Computed values

r²SCAN+rVV10 run on Cd2SeS [I-42d] finished: density = 5.23 g/cm³, energy above competing phases = 4 meV/atom, cohesive energy = 2.86 eV/atom
DFT-r2SCAN run on trigonal Ta₆CN₂ [P3̄1m, #162] finished: volume = 13.4 Å³ per atom